## Sc₂PtAu (P4/mmm, no. 123)
r2SCAN meta-GGA results
density ρ: 10.80 g/cm^3
ΔE vs. competing phases: 9 meV atom⁻¹
cohesive energy of the solid: 5.37 eV atom⁻¹
DOS(E_F): 0.60 per eV per atom